First-principles data

With DFT-r2SCAN, we obtain for Ac1 B2 O6 Rb3 [P-3m1, no. 164] a m*_DOS (electrons) of 0.50 m₀, a conduction-band effective DOS at 300 K of 8.9e+18 cm⁻³, an energy separation to the next conduction band of 2.20 eV, a valence-band hole effective mass of 3.1 m₀, a DOS effective mass m*_DOS (holes) of 4.6 m₀ and a VB effective density of states at 300 K of 2.4e+20 cm⁻³.
Calculations on Ca3O2(AsO4) [Cmc21] with DFT-r2SCAN yield a first-neighbor distance r(As–O) of 1.69 angstrom and a first-neighbor distance r(Ca–O) of 2.22 angstrom.
Calculations on the thulium cobalt germanide TmCo6Ge6 [P6/mmm, no. 191] with DFT-r2SCAN yield an interband imaginary permittivity ε″ at 0.5 eV of 70, an interband imaginary permittivity ε″ at 0.75 eV of 53, an interband imaginary permittivity ε″ at 1 eV of 39, an interband imaginary permittivity ε″ at 1.25 eV of 29, an interband imaginary permittivity ε″ at 1.5 eV of 24 and an interband imaginary permittivity ε″ at 2 eV of 15.
Calculations on the sodium aluminum sulfide Na5AlS4 [P21/m, no. 11] with DFT-HSE06 yield a computed direct band gap of 3.84 eV and a computed band gap with SOC of 3.82 eV.
Calculations on cubic titanium(IV) pyrophosphate [Pa-3, no. 205] with DFT-HSE06 yield a computed direct band gap of 4.62 eV and a computed band gap with SOC of 4.56 eV.
With DFT-r2SCAN, we obtain for the calcium copper phosphide CaCu2P2 [P4/nmm, no. 129] a resistivity–mean free path product along the worst axis of 55.7 ×10⁻¹⁶ Ω m².
With r²SCAN+U, we obtain for O5 P1 Sr1 V1 [C2/c, no. 15] a first-neighbor distance r(P–O) of 1.55 angstrom, a first-neighbor distance r(V–O) of 1.85 angstrom and a first-neighbor distance r(Sr–O) of 2.41 angstrom.
With r²SCAN shifted to the HSE06 gap+SOC, we obtain for Ti2Ni2InBi intermetallic [I-42d, no. 122] a static refractive index n(0) of 4.93, a high-frequency relative permittivity of 24.3, an optical constant n at 589 nm of 4.47, an optical birefringence (λ → ∞) of 0.013, a double refraction for 589 nm light of 0.169 and a direct absorption onset at α = 1 μm⁻¹ of 0.89 eV.
With DFT-r2SCAN, we obtain for Zr5Ga6 intermetallic [Cmmm, no. 65] an absorptive part ε_2 of the interband dielectric function averaged from 800 to 2500 nm of 27.
Measurements on Al3 H2 K1 O12 Si3 (muscovite, C2/c) find a refractive index of 1.594 (at 611 nm, fast ray, 48.68 um thick sheet). Measurements on Al3 H2 K1 O12 Si3 (muscovite, C2/c) find a size of the birefringence of 0.038 (single crystal, representative value for natural mineral). With r²SCAN shifted to the HSE06 gap, we obtain for Al3 H2 K1 O12 Si3 [Cc, no. 9] a static refractive index n(0) of 1.56, a high-frequency relative permittivity of 2.45, an optical constant n at 589 nm of 1.57, an optical birefringence (λ → ∞) of 0.009, a double refraction for 589 nm light of 0.010 and an Abbe no. of 85.
With DFT-r2SCAN, we obtain for Ni2MnGa intermetallic [Fm-3m, no. 225] an interband imaginary permittivity ε″ at 3 eV of 8.0 and an interband imaginary permittivity ε″ at 5 eV of 7.0.
Calculations on TiNiRhSn intermetallic [I-4m2, no. 119] with DFT-r2SCAN yield a saturation magnetisation μ_0M_s of 0.20 T and a spin polarisation P(E_F) of -27 %.
Calculations on ScAu4Zn3 intermetallic [P4/mmm, no. 123] with DFT-r2SCAN yield a computed VBM–CBM gap of 0.0 eV.
With r²SCAN+U, we obtain for the calcium manganese iridium oxide Ca2MnIrO6 [P21/c, no. 14] a first-neighbor distance r(Ir–O) of 1.92 angstrom, a first-neighbor distance r(Mn–O) of 1.93 angstrom and a first-neighbor distance r(Ca–O) of 2.30 angstrom.
With DFT-r2SCAN, we obtain for NbGaSi [Cmcm] an elastic tensor component C44 of 125 GPa, an elastic tensor component C55 of 153 GPa and an elastic tensor component C66 of 114 GPa.
With DFT-HSE06, we obtain for Au2 Br1 Cl3 Cs6 [C2/m, no. 12] a computed direct band gap of 3.88 eV, a computed band gap with SOC of 3.71 eV and a computed smallest direct gap including spin–orbit coupling (SOC) of 3.85 eV.